DFT results

formula	symmetry	case	functional	volume per atom [Å^3/atom]
Ti2VTa2C5	No. 166	(0001) plane strained biaxially by -0.75%	DFT (r2SCAN)	10.2